With HSE, we obtain for TiZnF6 in Fm-3m, #225 a ΔH_f of -3.21 eV per atom.
With DFT-LDA, we obtain for Zr3InB4 in Pmmm a calculated VBM–CBM gap of 0.00 eV.
With r²SCAN, we obtain for InCaSeS in R3m, #160 (on the lattice of CaYSeS) a density of states N(E) averaged over approximately E_F ± 0.2 eV of 0.707 states/eV per atom and a mean Fermi velocity ⟨v_F⟩ of 2.272 10⁵ m/s.
Calculations on Mo2RuAl9 in P312 with HSE yield a density of states N(E) averaged over approximately E_F ± 0.4 eV of 0.275 states/eV per atom.
Calculations on Nb10AgAu in C2/m with r²SCAN (remark: without LO-TO splitting) yield a highest phonon wavenumber at q = 0 (without LO–TO splitting) of 223 cm^-1.
With r²SCAN, we obtain for W3V2N5 in P-6m2, #187 a ΔH_f of -0.70 eV per atom.
Calculations on KLi2NaI4 in I-42m, #121 with r²SCAN yield an ε_s of 4.5.
Calculations on ZrTaSi in P4/nmm with HSE (remark: without LO-TO splitting) yield a highest phonon wavenumber at q = 0 (without LO–TO splitting) of 361 cm^-1.
Calculations on RbScGeCl6 in P312 with HSE06+BSE yield an exciton binding energy (lowest direct state) of 1.285 eV, a first bright exciton energy E_X of 3.139 eV and a real part of the complex refractive index at 589 nm with excitonic effects of 2.049.
With MS-B86bl, we obtain for GaInPAs in R3m, #160 (-4.5% biaxial strain in the (0001) plane, other dimensions held) an E_strained − E_unstrained of 50.79 meV atom⁻¹ and an average in-plane normal stress (+ tensile, − compressive) of -8.242 GPa.
Calculations on Ge2Bi2S2Te3 in R3m, #160 with r2SCAN+rVV10 yield an atomic volume of 28.3 Å^3/atom.
Calculations on TiSiC2 in R3m, #160 (+2% biaxial strain in the (0001) plane) with HSE yield a calculated VBM–CBM gap of 1.86 eV.
With GGA-PBEsol, we obtain for KCl2 in C2/m, #12 a softest optical mode frequency at q = 0 (negative if unstable) of 39.02 cm^-1.
Calculations on PoCl in C2/m, #12 (+1.5% biaxial strain in the (001) plane) with rVV10 (remark: without LO-TO splitting) yield a highest phonon wavenumber at q = 0 (without LO–TO splitting) of 208 cm^-1.
With PET-OMat-S (machine-learned potential), we obtain for hexagonal ZrO in P-62m, #189 (+5.4% shear strain between [0001] and [1-100]) an E_strained − E_unstrained of 17.15 meV atom⁻¹ and a tangential stress of 7.601 GPa.
Calculations on Sn2TiO6 in P-31m, #162 with RPA@r2SCAN yield a ΔH_f of -2.20 eV per atom.